Computed values

At the HSE06 on r2SCAN geometries level, a Zn atom (bonded to 4 O; 3.66 Å from the defect) (the lower in coupling of 2 such) at interstitial H (charge -1; as H on metal; nearest metals Ga at 1.6 Å, Ga at 2.1 Å, Zn at 3.3 Å, In at 3.3 Å and Ga at 3.3 Å) in a-InGaZnO4 (remark: such values missed their lab check; a learned potential made the glass; usually not the lowest form at this charge) shows a zinc-67 quadrupolar coupling C_Q of -24.5 MHz.